| formula | space group | case | method | remark | mean electron effective mass [m_e] |
|---|---|---|---|---|---|
| rhombohedral InF3 | #167 | - | GGA-PBEsol | - | 0.49 |
| monoclinic ordered W0.5Mo0.5S2 | #8 | (100)-plane biaxial strain: -3.6% | r2SCAN+D3(BJ) | doubtful | 0.50 |
| rhombohedral ScKH2F2 | #160 | - | vdW-DF-cx | - | 7.09 |
| cubic Cs3AlF6 | - | uniaxially strained by +2% along [111] | GGA-PBE | - | 0.44 |